First-principles data

Compound & Case & Functional & Remark & Result \\
\hline
F-terminated amorphous Al2O3 (7.2 F nm⁻²) & surface Al atom (bonded to 4 O and F; 6.3 Å below the adsorbate-free surface's top heavy atom) beside reacted AlMe3 (split into C2H6Al (on F) and CH3 (on Al)), θ = 0.90 nm⁻² & PBEsol ΔSCF on r²SCAN+rVV10 geometries & its lab check passed, but had no case like this; one small patch, and a learned potential made the glass; the surface is metastable, as it has a lower form; its calibration, in a metal, may not carry over; other products may be lower & Al 2p3/2 BE (vs. E_vac of the adsorbate-free surface, one-point calibration to experiment) 80.48 eV \\
bare AlN(10-10) & surface Al atom (bonded to 3 N, and to Cl of the adsorbate; 0.1 Å above the adsorbate-free surface's top heavy atom) beside reacted HCl (split into Cl (on Al) and H (on N)), coverage 1.08 per nm² & HSE06 ΔSCF on r²SCAN+rVV10 geometries & its lab check passed, but had no case like this; its calibration, in a metal, may not carry over; other products may be lower & Al 2p3/2 BE (vs. E_vac of the adsorbate-free surface, one-point calibration to experiment) 78.23 eV \\
bare (111)-oriented aluminum surface & Al atom (bonded to 2 C and Cl) of intact adsorbed AlMe2Cl, θ = 0.91 nm⁻² & RPBE ΔSCF on r²SCAN+rVV10 geometries & its lab check passed, but had no case like this & Al 2p3/2 core-level binding energy (CLBE, Fermi-level reference, aligned to one measured peak) 72.94 eV; XPS chemical shift of Al 2p3/2 from the substrate component 0.29 eV \\
clean NiAl(110) & surface Al atom (bonded to 6 Ni and 4 Al, and to Mo of the adsorbate; 0.1 Å above the adsorbate-free surface's top heavy atom; one of 2 alike) beside reacted Mo(CO)6 (split into C5MoO5 (on Al and Ni) and CO (on Ni)), θ = 1.08 nm⁻² & RPBE ΔSCF on r²SCAN+rVV10 geometries & its lab check passed, but had no case like this; its calibration, in a metal, may not carry over; other products may be lower & Al 2p3/2 core-level binding energy (CLBE, Fermi-level reference, aligned to one measured peak) 72.55 eV \\
clean RuAl(110) & Al atom (bonded to O and 2 C, and to 2 Ru of the surface) of intact adsorbed AlMe2(OiPr), θ = 1.00 nm⁻² & RPBE ΔSCF on r²SCAN+rVV10 geometries & its lab check passed, but had no case like this; its calibration, in a metal, may not carry over; at best metastable, as a reacted form is lower & Al 2p3/2 core-level binding energy (CLBE, Fermi-level reference, aligned to one measured peak) 72.75 eV \\
α-cristobalite SiO2(101) with 4.9 F per nm² & Al atom (bonded to 3 Cl, and to F of the surface) of intact adsorbed AlCl3, coverage 0.61 per nm² & PBEsol ΔSCF on r²SCAN+rVV10 geometries & its lab check passed, but had no case like this; its calibration, in a metal, may not carry over & Al 2p3/2 BE (vs. E_vac of the adsorbate-free surface, one-point calibration to experiment) 81.26 eV \\
bare (111)-oriented rhodium surface & Al atom (bonded to C and Cl, and to 3 Rh of the surface) of intact adsorbed AlMe2Cl, θ = 1.01 nm⁻² & r²SCAN ΔSCF on r²SCAN+rVV10 geometries & its lab check passed, but had no case like this; partly dissociated, with a bond stretched by over 18%; its calibration, in a metal, may not carry over; at best metastable, as a reacted form is lower & Al 2p3/2 core-level binding energy (CLBE, Fermi-level reference, aligned to one measured peak) 72.83 eV \\
clean amorphous InGaZnO4 & Al atom (bonded to O and 2 C, and to O of the surface) of intact adsorbed AlMe2(OiPr), θ = 0.86 nm⁻² & PBEsol ΔSCF on r²SCAN+rVV10 geometries & its lab check passed, but had no case like this; one small patch, and a learned potential made the glass; its calibration, in a metal, may not carry over & Al 2p3/2 BE (vs. E_vac of the adsorbate-free surface, one-point calibration to experiment) 78.43 eV \\